FeNi₄ (Immm), +3% biaxial strain in the (100) plane, other dimensions held; HSE06; average DOS within approximately ±0.2 eV of the Fermi level 0.401 states/eV per atom; spin polarisation near the Fermi level -37.12 %; max. atomic spin moment m_s 3.397 μB; energy relative to the unstrained structure 21.16 meV per atom; ⟨σ_∥⟩ (tension positive) 8.980 GPa